Computed values

rev-vdW-DF2 on r2SCAN+rVV10 geometries gives Ag single atom + 2 V_S2 (adjacent columns) in free-standing 1H-MoS2 monolayer (remark: the same calculation in r2SCAN+rVV10 missed its lab check) a transition-state energy for penetration relative to the free atom of 0.53 eV and an energy relative to an adatom on the pristine sheet at the transition state for passing through of 1.24 eV. HSE06+rVV10 on r2SCAN+rVV10 geometries gives Fe adatom on a free-standing 1T-PtS2 monolayer containing a single top-layer S vacancy (remark: the same calculation in r2SCAN+rVV10 missed its lab check) a transition-state energy for penetration relative to the free atom of -1.67 eV and an energy relative to an adatom on the pristine sheet at the transition state for passing through of -0.08 eV. r2SCAN+rVV10 predicts that W single atom on a free-standing 1H-WSe2 monolayer with a single O-for-Se substitution in the top Se layer (remark: this method missed its lab check; the top is a crossing of two electronic states) has a transition-state energy for penetration relative to the free atom of -0.85 eV, a saddle-point energy for W permeation through the sheet, relative to bulk W of 7.51 eV and an energy relative to an adatom on the pristine sheet at the transition state for passing through of 0.33 eV. RPBE on r2SCAN+rVV10 geometries predicts that one K atom on a free-standing trigonal-prismatic (1H) MoTe2 monolayer lacking one Te atom in the upper face and the Te atom directly beneath it (remark: the same calculation in r2SCAN+rVV10 missed its lab check; the highest hop lies on one face, not in the crossing) has a transition-state energy for penetration relative to the free atom of 1.00 eV and an energy relative to an adatom on the pristine sheet at the transition state for passing through of 1.82 eV. HSE06+rVV10 on r2SCAN+rVV10 geometries predicts that isolated tin atom on a free-standing hexagonal BN monolayer with a single boron vacancy (remark: the same calculation in r2SCAN+rVV10 missed its lab check; the path didn't fully converge) has a transition-state energy for penetration relative to the free atom of -4.12 eV and an energy relative to an adatom on the pristine sheet at the transition state for passing through of -3.59 eV. rev-vdW-DF2 on r2SCAN+rVV10 geometries predicts that one W atom on a perfect hexagonal SiO2 bilayer sheet without a substrate (remark: the same calculation in r2SCAN+rVV10 missed its lab check; the top is a crossing of two electronic states) has a transition-state energy for penetration relative to the free atom of 0.89 eV. rev-vdW-DF2 on r2SCAN+rVV10 geometries gives single potassium adatom on suspended monolayer SnS2 (1T polytype) without defects (remark: the same calculation in r2SCAN+rVV10 missed its lab check; may not be converged) a transition-state energy for penetration relative to the free atom of 1.85 eV. HSE06+rVV10 on r2SCAN+rVV10 geometries predicts that single Mg atom on S-deficient freestanding monolayer 1T-SnS2, with a closest pair of S atoms removed from the top and bottom surfaces (remark: the same calculation in r2SCAN+rVV10 missed its lab check; may not be converged) has a transition-state energy for penetration relative to the free atom of -0.84 eV and an energy relative to an adatom on the pristine sheet at the transition state for passing through of 1.32 eV.